{"formula": "KTl", "sg": "Cmce", "case": "V_K⁰ center (next to 4 K and 6 Tl), 24-atom cell, Tl-rich", "xc": "AM05", "remark": "doubtful: it includes the strain energy of another functional's geometry", "formation energy E_f [eV]": 0.67}
{"formula": "SrCu₂GeS₄", "sg": "P3₂21", "case": "V_S⁰ center (site 2 of 2), 24-atom cell, from the pure elements", "xc": "DFT-LDA", "formation energy E_f [eV]": 2.40}
{"formula": "ZrAuGa", "sg": "P3m1", "case": "Au_Zr⁰ center, 54-atom cell, from the pure elements", "xc": "MACE-MPA-0 (machine-learned potential)", "formation energy E_f [eV]": 1.79}
{"formula": "ordered Ga₀.₂Al₀.₈N", "sg": "Cm", "case": "Fᵢ⁰ center, 50-atom cell, from the pure elements", "xc": "DFT (r2SCAN)", "formation energy E_f [eV]": 1.25}
{"formula": "Sc₂Ir₂O₇", "sg": "Fd-3m", "case": "Oᵢ⁰ center, 44-atom cell, from the pure elements", "xc": "r²SCAN+D3(BJ)-ATM", "formation energy E_f [eV]": 1.19}
{"formula": "Ti₂MoAl", "sg": "P4/mmm", "case": "Al_Ti⁰ center, 32-atom cell, from the pure elements", "xc": "hybrid DFT (HSE06)", "remark": "doubtful: it includes the strain energy of another functional's geometry", "formation energy E_f [eV]": 0.45}
{"formula": "Cu₃SbTe₄", "sg": "I-42m", "case": "Cu_Sb⁰ center, 40-atom cell, from the pure elements", "xc": "hybrid DFT (HSE06)", "remark": "doubtful: it includes the strain energy of another functional's geometry", "formation energy E_f [eV]": 1.05}
{"formula": "Pb₅Sn₂S₇", "sg": "P-1", "case": "V_Pb⁰ center (site 2 of 3), 28-atom cell, from the pure elements", "xc": "vdW-DF3-opt2", "remark": "doubtful: it includes the strain energy of another functional's geometry", "formation energy E_f [eV]": 1.71}
{"formula": "TaRuB", "sg": "Pmma", "case": "V_B⁰ center (9-fold site), 36-atom cell, from the pure elements", "xc": "DFT (PBEsol)", "formation energy E_f [eV]": 1.77}
{"formula": "MgFePO₅", "sg": "P1", "case": "V_Fe⁰ center, 32-atom cell, from the pure elements", "xc": "r²SCAN-L", "remark": "doubtful: it includes the strain energy of another functional's geometry", "formation energy E_f [eV]": 4.12}
{"formula": "Sr₂IrGa₂", "sg": "C2/m", "case": "V_Ga⁰ center (9-fold site), 30-atom cell, from the pure elements", "xc": "hybrid DFT (HSE06)", "remark": "doubtful: it includes the strain energy of another functional's geometry", "formation energy E_f [eV]": 1.28}
{"formula": "Fe₃Pt₂Ni₃", "sg": "Pmmm", "case": "Fe_Pt⁰ center, 32-atom cell, from the pure elements", "xc": "DFT (PBEsol)", "formation energy E_f [eV]": 0.79}
{"formula": "ordered PtGe₀.₅Si₀.₅", "sg": "Pmc2₁", "case": "V_Pt⁰ center (site 2 of 4), 32-atom cell, from the pure elements", "xc": "r²SCAN+SOC", "remark": "doubtful: it includes the strain energy of another functional's geometry", "formation energy E_f [eV]": 1.35}
{"formula": "ordered In₀.₅Al₀.₅P", "sg": "Pmm2", "case": "Oᵢ⁰ center, 24-atom cell, from the pure elements", "xc": "LAK", "remark": "doubtful: it includes the strain energy of another functional's geometry", "formation energy E_f [eV]": -2.15}
{"formula": "LiScTi₂O₆", "sg": "R3", "case": "Li_Sc⁰ center, 40-atom cell, from the pure elements", "xc": "r²SCAN+D3(BJ)", "remark": "doubtful: it includes the strain energy of another functional's geometry", "formation energy E_f [eV]": 8.83}
{"formula": "KAcCl₄", "sg": "P4/mmm", "case": "V_Cl⁰ center, 24-atom cell, from the pure elements", "xc": "DFT (r2SCAN)", "formation energy E_f [eV]": 4.72}
{"formula": "Y₆AsSe₅", "sg": "C2/m", "case": "V_Se⁰ center (site 2 of 3), 36-atom cell, from the pure elements", "xc": "hybrid DFT (HSE06)", "remark": "doubtful: it includes the strain energy of another functional's geometry", "formation energy E_f [eV]": 4.25}
{"formula": "WMoSSe2Te", "sg": "P3m1", "case": "neutral S-on-W antisite (next to 6 Se), 48-atom cell, from the pure elements", "xc": "DFT-LDA", "remark": "doubtful: it includes the strain energy of another functional's geometry", "formation energy E_f [eV]": 4.67}
{"formula": "Rh₂CoAl₄", "sg": "P4/mmm", "case": "V_Al⁰ center, 28-atom cell, from the pure elements", "xc": "hybrid DFT (HSE06)", "remark": "doubtful: it includes the strain energy of another functional's geometry", "formation energy E_f [eV]": 2.49}
{"formula": "InBi", "sg": "I4/m", "case": "neutral H interstitial, 24-atom cell, In-rich", "xc": "hybrid DFT (HSE06)", "remark": "doubtful: it includes the strain energy of another functional's geometry", "formation energy E_f [eV]": 0.66}
{"formula": "ordered Mg₀.₄Zn₀.₆S₀.₈Se₀.₂", "sg": "Cm", "case": "V_Zn⁰ center (next to 4 S), 30-atom cell, from the pure elements", "xc": "SCAN", "remark": "doubtful: it includes the strain energy of another functional's geometry", "formation energy E_f [eV]": 4.73}
{"formula": "Ca₄Ni₃Bi₈", "sg": "P-4m2", "case": "V_Bi⁰ center (site 1 of 4), 30-atom cell, from the pure elements", "xc": "hybrid DFT (HSE06)", "remark": "doubtful: it includes the strain energy of another functional's geometry", "formation energy E_f [eV]": 0.56}
{"formula": "copper zinc tin sulfide", "sg": "P-42m", "case": "V_Sn⁰ center, 32-atom cell, from the pure elements", "xc": "DFT (PBEsol)", "formation energy E_f [eV]": 3.24}
{"formula": "Rh₄PtAl₅", "sg": "P4/mmm", "case": "V_Rh⁰ center (site 1 of 2), 40-atom cell, from the pure elements", "xc": "optPBE-vdW", "remark": "doubtful: it includes the strain energy of another functional's geometry", "formation energy E_f [eV]": 1.92}
{"formula": "ordered Sn₀.₁₈₇₅Ge₀.₇₅Si₀.₀₆₂₅", "sg": "P3m1", "case": "V_Sn⁰ center (site 3 of 3), 48-atom cell, from the pure elements", "xc": "DFT (PBEsol)", "formation energy E_f [eV]": 1.66}
{"formula": "HfFePd6", "sg": "P63/mmc", "case": "neutral Pd vacancy (site 1 of 2), 32-atom cell, from the pure elements", "xc": "DFT (PBEsol)", "formation energy E_f [eV]": 1.90}
{"formula": "K₂NaMnCl₆", "sg": "I4/m", "case": "V_Cl⁰ center (2-fold site), 30-atom cell, from the pure elements", "xc": "PET-OMat-S (machine-learned potential)", "formation energy E_f [eV]": 1.39}
{"formula": "ordered Ga₀.₂₅Al₀.₇₅As₀.₆₂₅Sb₀.₃₇₅", "sg": "Cm", "case": "V_Sb⁰ center (site 2 of 3), 48-atom cell, from the pure elements", "xc": "DFT (PBEsol)", "remark": "doubtful: it relaxed to a cell whose proportions differ from the given one's by over 8%", "formation energy E_f [eV]": 2.43}
{"formula": "ordered HfPdCuIn₀.₅Ga₀.₅", "sg": "P-4m2", "case": "In_Ga⁰ center, 32-atom cell, from the pure elements", "xc": "r²SCAN+SOC", "remark": "doubtful: it includes the strain energy of another functional's geometry", "formation energy E_f [eV]": 0.15}
{"formula": "NbMo₁₁Al₄", "sg": "I-42m", "case": "V_Mo⁰ center (site 3 of 3), 32-atom cell, from the pure elements", "xc": "hybrid DFT (HSE06)", "remark": "doubtful: it includes the strain energy of another functional's geometry", "formation energy E_f [eV]": 4.18}
{"formula": "TaIrCoAl", "sg": "P4mm", "case": "Al_Ta⁰ center, 32-atom cell, from the pure elements", "xc": "vdW-DF-cx", "remark": "doubtful: it includes the strain energy of another functional's geometry", "formation energy E_f [eV]": 0.13}
{"formula": "Mn2FePdNi8", "sg": "Amm2", "case": "neutral Ni vacancy (site 4 of 5), 24-atom cell, from the pure elements", "xc": "hybrid DFT (HSE06)", "remark": "doubtful: it includes the strain energy of another functional's geometry", "formation energy E_f [eV]": 2.23}